Simulation summary

[HSE06] nitrogen vacancy (V_N) in the vicinity of the Al2O3/GaN(0001) interface, 1.5 Å into the GaN from interface 1, the Ga face, (0001), of GaN against Al2O3, at a site bonded to 4 Ga (remark: one site in one model; the defect moves or rebonds away from this site): net spin moment (charge state +2) = 1 μB, shortest distance across the vacancy, Ga-Ga (charge state +2) = 3.25 Å, largest Hirshfeld spin of one atom, on Ga (charge state +2) = 0.45 μB